PBE gives SnHfPb2O6 (R3m, no. 160) (remark: doubtful) a hole mass (harmonic mean over directions) of 1.797 m_e.
PBE+U predicts that Fe3VMg2O8 (C2/m, no. 12) has a volume of 11.1 Å³ per atom.